Q: What does r2SCAN on HSE06 geometries give for Sc substituting for Si complexed with Be substituting for Si in 4H-SiC (4H polytype, charge 0, spin 1/2, on the quasi-cubic site of Si and the quasi-cubic site of Si, about C1 symmetry, nucleus: Sc with 5 C at 2.12 to 2.91 Å, part of the defect, 3.79 Å from the atom with the most spin)?
A: The net spin within the atom's Voronoi cell is 0.028 electrons.

Task: estimate the r2SCAN+rVV10 result for the reaction Si-CH3 + HBr → Si-Br + CH4 of one molecule with one Si-CH3 bond in a-SiC:H (42 at.% H, Si₄₀C₄₄H₆₀) (at the bond with the lowest TS energy found) (remark: barely checked against measurements; the glass is a bond-switching model; probably about 0.2 eV too low, to judge by coupled cluster on molecules; a higher saddle may lie on the way).
Answer: activation energy relative to the molecule's lowest-energy state next to the bond 0.69 eV

Q: What does HSE06 give for Cu substituting for Hf in zircon-type HfSiO₄ (charge -1, spin 1, about C2v symmetry, nucleus: Si with 4 O at 1.61 to 1.63 Å, 2.67 Å from the atom with the most spin) (remark: the isotropic part lacks core polarization)?
A: The ²⁹Si a_iso is 10.6 MHz and the ²⁹Si dipolar hyperfine coupling T (A∥ = a_iso + 2T) is 0.67 MHz.

Q: What does r2SCAN on HSE06 geometries give for a missing Ga atom complexed with S substituting for N in wurtzite GaN (charge -1, spin 1/2, about C1 symmetry, nucleus: Ga with 3 N at 1.92 to 1.94 Å and 1 S at 2.27 Å, 5.27 Å from the atom with the most spin) (remark: the isotropic part lacks core polarization; in a test radical the isotropic part was over 25% off the all-electron value)?
A: The Fermi contact term for ⁶⁹Ga is 11.7 MHz and the ⁶⁹Ga anisotropic hyperfine parameter b (A∥ = a + 2b) is 2.99 MHz.